Computed values

Compound & Symmetry & Functional & Cell volume per atom [A^3/atom] \\
\hline
La2CoHfO6 & P21/c & r2SCAN+U+rVV10 & 13 \\
monoclinic Ba2WP3 & C2/m & r²SCAN & 27 \\